DFT results

amorphous Al2O3 with a surface fluorine density of 7.2 nm⁻², surface Al atom (bonded to F and 4 O, and to N of the adsorbate; 1.6 Å below the adsorbate-free surface's top heavy atom) beside intact adsorbed trisilylamine, coverage 0.90 per nm²; HSE06 ΔSCF on r²SCAN+rVV10 geometries (remark: its lab check passed, but had no case like this; one small patch, and a learned potential made the glass; the surface is metastable, as it has a lower form); core-level Al 2p3/2 binding-energy shift (relative to the substrate's own line) 0.54 eV
unpassivated silicon (100) in the p(2×2) tilted-dimer structure, Al atom (bonded to 3 N, and to Si of the surface) of intact adsorbed Al(NMe2)3, coverage 0.85 per nm²; PBEsol ΔSCF on r²SCAN+rVV10 geometries (remark: not checked against measurements); core-level Al 2p3/2 binding-energy shift (relative to Al bonded to 3 N in gaseous Al(NMe2)3) 0.30 eV
Mo(110) with half a monolayer of O adsorbed at three-fold hollows in a (2×1) pattern, Al atom (in C4H10AlO; bonded to O and C, and to 2 O of the surface) of reacted AlMe2(OiPr) (split into C4H10AlO (on Mo and O) and CH3 (on Mo)), coverage 0.89 per nm²; r²SCAN ΔSCF on r²SCAN+rVV10 geometries (remark: not checked against measurements; other products may be lower); core-level Al 2p3/2 binding-energy shift (relative to Al bonded to O and 2 C in gaseous AlMe2(OiPr), after adding the adsorbate-free surface's work function) -0.25 eV; initial-state part of the Al 2p3/2 shift (relative to Al bonded to O and 2 C in gaseous AlMe2(OiPr), after adding the adsorbate-free surface's work function) 1.79 eV; final-state (screening) part of the Al 2p3/2 shift (relative to Al bonded to O and 2 C in gaseous AlMe2(OiPr), after adding the adsorbate-free surface's work function) -2.04 eV
clean Ir(111) surface, Al atom (in AlCl2; bonded to 2 Cl, and to 3 Ir of the surface) of the adsorbed product of the step AlCl3 → AlCl2* + Cl*, coverage 0.98 per nm²; RPBE ΔSCF on r²SCAN+rVV10 geometries (remark: not checked against measurements; the product may have lower forms); core-level Al 2p3/2 binding-energy shift (relative to Al bonded to 3 Cl in gaseous AlCl3, after adding the adsorbate-free surface's work function) -3.98 eV
bare RuAl(110), surface Al atom (bonded to 6 Ru and 3 Al, and to Cl of the adsorbate; level with the adsorbate-free surface's top heavy atom) beside reacted HfCl4 (split into Cl3Hf (on Al and Ru) and Cl (on Al and Ru)), coverage 1.00 per nm²; PBEsol ΔSCF on r²SCAN+rVV10 geometries (remark: its lab check passed, but had no case like this; other products may be lower); core-level Al 2p3/2 binding-energy shift (relative to the substrate's own line) 0.78 eV
bare, unpassivated (110) NiAl, surface Al atom (bonded to 6 Ni and 2 Al, and to F and N of the adsorbate; 0.3 Å above the adsorbate-free surface's top heavy atom) beside reacted NF3 (split into N (on Al and Ni) and 3 × F (on Al)), coverage 1.08 per nm²; r²SCAN ΔSCF on r²SCAN+rVV10 geometries (remark: its lab check passed, but had no case like this; other products may be lower); core-level Al 2p3/2 binding-energy shift (relative to the substrate's own line) 0.72 eV; initial-state part of the Al 2p3/2 shift (relative to the substrate's own line) 0.32 eV; final-state (screening) part of the Al 2p3/2 shift (relative to the substrate's own line) 0.40 eV
bare, unpassivated (10-10) AlN, surface Al atom (bonded to 3 N, and to S of the adsorbate; level with the adsorbate-free surface's top heavy atom; Al-N 1.85 to 1.91 Å, Al-adsorbate S 2.39 Å) beside reacted EtSH (split into C2H5S (on Al) and H (on N)), coverage 1.08 per nm²; PBEsol ΔSCF on r²SCAN+rVV10 geometries (remark: its lab check passed, but had no case like this; other products may be lower); core-level Al 2p3/2 binding-energy shift (relative to the substrate's own line) 0.85 eV
amorphous SiO2 surface at a coverage of 4.1 OH per nm², Al atom (in C4H10AlO; bonded to O and C, and to O of the surface) of reacted AlMe2(OiPr) (split into C4H10AlO (on O) and CH3 (on Si)), coverage 0.69 per nm²; PBEsol ΔSCF on r²SCAN+rVV10 geometries (remark: not checked against measurements; one small patch, and a learned potential made the glass; the surface is metastable, as it has a lower form; other products may be lower); core-level Al 2p3/2 binding-energy shift (relative to Al bonded to O and 2 C in gaseous AlMe2(OiPr)) 0.75 eV
amorphous Si3N4 with 4.3 NH2 and 4.3 NH per nm², Al atom (bonded to 3 C, and to N of the surface) of intact adsorbed AlEt3, coverage 0.86 per nm²; PBEsol ΔSCF on r²SCAN+rVV10 geometries (remark: not checked against measurements; one small patch, and a learned potential made the glass; the surface is metastable, as it has a lower form); core-level Al 2p3/2 binding-energy shift (relative to Al bonded to 3 C in gaseous AlEt3) -3.22 eV
bare, unpassivated (001) surface of the monoclinic polymorph of HfO2, Al atom (in C2H6Al; bonded to 2 C, and to 2 O of the surface) of reacted AlMe3 (split into C2H6Al (on Hf and O) and CH3 (on Hf)), coverage 0.95 per nm²; PBEsol ΔSCF on r²SCAN+rVV10 geometries (remark: not checked against measurements; the surface is metastable, as it has a lower form; other products may be lower); core-level Al 2p3/2 binding-energy shift (relative to Al bonded to 3 C in gaseous AlMe3) -0.59 eV
clean surface of InGaZnO4 in the amorphous phase, Al atom (bonded to 3 Cl, and to 2 O of the surface) of intact adsorbed AlCl3, coverage 0.86 per nm²; PBEsol ΔSCF on r²SCAN+rVV10 geometries (remark: not checked against measurements; one small patch, and a learned potential made the glass); core-level Al 2p3/2 binding-energy shift (relative to Al bonded to 3 Cl in gaseous AlCl3) -1.99 eV